{"compound": "Cd4Se3Te", "space_group": "Amm2", "system": "Sb substituting for Te, 1 in 4", "method": "r²SCAN", "substitution energy [eV]": 1.8}
{"compound": "CdCu2SSe3Sn", "space_group": "Cm, monoclinic", "system": "arsenic-for-selenium substitution (site 2 of 2), site fraction 1/12", "method": "SG4", "remark": "doubtful: it includes the strain energy of another functional's geometry", "substitution energy [eV]": 1.1}
{"compound": "4H-SZn", "space_group": "P63mc, hexagonal", "system": "germanium-for-sulfur substitution (site 1 of 2), site fraction 1/16", "method": "PBEsol", "substitution energy [eV]": 4.0}
{"compound": "RhSn2", "space_group": "I4/mcm", "system": "Ni substituting for Sn, 1 in 16", "method": "r²SCAN", "remark": "doubtful", "substitution energy [eV]": 1.2}
{"compound": "Mo2S3Se", "space_group": "R3m, rhombohedral", "system": "iodine-for-selenium substitution (site 1 of 2), site fraction 1/6", "method": "r2SCAN+D3(BJ)", "substitution energy [eV]": 1.8}
{"compound": "Al4As6Ga3P", "space_group": "Cm, monoclinic", "system": "cadmium-for-gallium substitution (next to 2 As and 2 P), site fraction 1/6", "method": "PBEsol", "substitution energy [eV]": 1.2}
{"compound": "wurtzite SeZn", "system": "tin-for-selenium substitution, site fraction 1/18", "method": "optPBE-vdW", "substitution energy [eV]": 3.6}
{"compound": "Rh2RuZr3", "space_group": "P4/mmm, tetragonal", "system": "palladium-for-ruthenium substitution, site fraction 1/4", "method": "r²SCAN", "substitution energy [eV]": 0.4}